Simulation summary

According to DFT (r2SCAN), a (110)-oriented surface of tetragonal Ni4PdSc5 [P4/mmm] (slab thickness = 4.5 Å) has a γ_surf of 1.31 J/m2.

According to DFT (r2SCAN), a (0001)-oriented surface of hexagonal Al3Ir [P6_3/mmc] (slab thickness = 7.7 Å) has a DOS near E_F (about ±0.2 eV) of 0.610 states/eV per atom.

According to HSEsol, the (101) surface of W2Cr [I4/mmm] (11.6 Å film) has a DOS near E_F (about ±0.2 eV) of 0.475 states/eV per atom.

At the DFT (LDA) level, rhombohedral BeHgS2 [R3m] shows a calculated band gap of 0.73 eV.